Calculated properties

| Crystal | Space group | Method | Permittivity at 633 nm (ε1) | Permittivity at 633 nm (ε2) |
|---|---|---|---|---|
| Mg3In4 | Cmmm | r²SCAN | -31 | 22 |